DFT results

When dissolved Ga in MoP (P-6m2) (rich limits set by the pure elements or spontaneous vacancies, ignoring other compounds) is calculated with RPBE on r²SCAN geometries (remark: the same calculation in r2SCAN missed its lab check; this route is in doubt), the Q (V_Mo mechanism, equilibrium, Mo-rich, from the most stable site) is 8.33 eV and the equilibrium activation energy Q for diffusion via Mo vacancies in the P-rich limit, measured from its lowest-energy site is 4.57 eV.